Computed values

SrCuSF in P4/nmm, -1.2% uniaxial strain along [001]
functional: DFT-PBEsol
average electron effective mass: 0.32 mₑ

RuBi2 in Fm-3m, No. 225
functional: SCAN
formation energy: 0.29 eV per atom

Zn2SbNi3O8 in R-3m, No. 166
functional: optPBE-vdW
remark: not the ground state
formation energy: -1.31 eV per atom

V3Si (trivanadium silicide) in I-42m, No. 121
functional: DFT-r2SCAN
N(E) within ~0.4 eV of EF: 0.826 states/eV per atom

SiCl2F3I in Cmce, at 1 GPa
functional: HSE06+D3(BJ)
computed lowest direct bandgap: 3.754 eV
orientationally averaged effective hole mass (harmonic average): 1.171 mₑ

In3B2As5 in Imm2, No. 44, -1.5% biaxial strain in the (100) plane
functional: DFT-r2SCAN
cell length a: 3.909 Å
unit-cell parameter b: 19.11 Å
c: 5.687 Å
calculated density: 5.791 g/cm3
average nearest-neighbor distance: 2.257 Å
distance from arsenic to the closest atom in its first coordination shell: 2.062 Å

PdAu2 in C2/m, No. 12, -3.6% uniaxial strain along [010]
functional: DFT-HSE06
computed band gap Eg: 0.00 eV

In2ScAlO6 in C2/m, No. 12
functional: DFT-HSE06
average electron effective mass: 0.33 mₑ

Sr2ZrPbO6 in C2/m, No. 12
functional: DFT-r2SCAN
average electron effective mass: 0.39 mₑ

CdSr2O3 in C2/c, No. 15
functional: PBEsol+D3(BJ)
remark: doubtful
orientationally averaged effective hole mass (harmonic average): 1.551 mₑ

Zn2AlBiO6 in R3, No. 146
functional: DFT-r2SCAN
median optical transition energy: 7.200 eV

Ti3NbRu2 in P4/mmm, No. 123
functional: DFT-HSE06
formation energy: -0.65 eV per atom

Ag2O3 in Fdd2
functional: DFT-PBEsol
computed lowest direct bandgap: 0.616 eV

Co2NiAl4 in R-3m, No. 166
functional: DFT-PBEsol
K0: 156 GPa

CuAs2O6 in P-1, No. 2, -2.4% uniaxial strain along [010]
functional: HSE06+D3
maximum site-projected spin moment: 0.723 Bohr magnetons
E(ε) − E(0): 4.154 meV atom⁻¹
axial stress under uniaxial loading (tensile positive): -3.778 GPa

LaMnNP in P4/nmm, No. 129, +1.5% biaxial strain in the (001) plane
functional: DFT-HSE06
N(E) within ~0.2 eV of EF: 0.097 states/eV per atom
spin polarization P close to the Fermi level: 17.59 %
maximum site-projected spin moment: 2.074 Bohr magnetons

SrMnWO6 in P312, No. 149
functional: DFT-PBEsol
magnetization M: 0.33 μB/atom

Rb2LiAsF6 in Fm-3m, No. 225
functional: DFT-PBEsol
formation energy: -2.56 eV per atom

Fr2AgF6 in Fm-3m, No. 225
functional: rSCAN
remark: doubtful: the average over energy may be far from the value at the Fermi level itself, and can even change the other way
N(E) within ~0.2 eV of EF: 1.142 states/eV per atom

Mn4Fe2GaGe in Pmmm, No. 47
functional: vdW-DF-cx
spin polarization P close to the Fermi level: 20.83 %
maximum site-projected spin moment: 1.951 Bohr magnetons

Nb6MnIn in Pm-3
functional: rMS-RPBEl
atomic volume: 17.3 Å³ per atom

C18H10Cl2 in P-1, No. 2
functional: rev-vdW-DF2
orientationally averaged effective hole mass (harmonic average): 3.245 mₑ

orthorhombic MnAl6, -2.4% uniaxial strain along [010]
functional: r2SCAN+rVV10
N(E) within ~0.4 eV of EF: 0.293 states/eV per atom
E(ε) − E(0): 5.377 meV atom⁻¹
axial stress under uniaxial loading (tensile positive): -4.797 GPa

WRu3 in Imm2, -1.5% uniaxial strain along [001]
functional: DFT-r2SCAN
atomic volume: 14.0 Å³ per atom

Ge3Si4C3 in Cm, No. 8, +1.5% biaxial strain in the (100) plane
functional: AM05
N(E) within ~0.2 eV of EF: 0.094 states/eV per atom

Ag7Cd in Fmmm, No. 69
functional: DFT-HSE06
computed band gap Eg: 0.00 eV

Pb3Zn2S2Te3 in Cm, No. 8
functional: DFT-r2SCAN
computed band gap Eg: 0.79 eV

Ru3Mo3Ni2 in P4mm, on the lattice of W3Mo3Ni2
functional: DFT-HSE06
K0: 196 GPa

CrPt4 in P-1, No. 2
functional: DFT (LDA)
computed band gap Eg: 0.00 eV

Sn2S3Se in C2/m
functional: HSE06+D3
calculated density: 4.650 g/cm3
average nearest-neighbor distance: 2.580 Å
cell length a: 12.78 Å
unit-cell parameter b: 7.378 Å
c: 6.601 Å
β (conventional cell): 108.7 degrees

CdPb4Se5 in I4/mmm, No. 139
functional: vdW-DF3-opt1
remark: doubtful: it includes the strain energy of another functional's geometry
formation energy: -0.53 eV per atom

Rb2Ag2ZrSe4 in C222, No. 21
functional: DFT-HSE06
cell length a: 6.306 Å
unit-cell parameter b: 14.12 Å
c: 6.284 Å
calculated density: 4.711 g/cm3
average nearest-neighbor distance: 2.819 Å
distance from selenium to the closest atom in its first coordination shell: 2.540 Å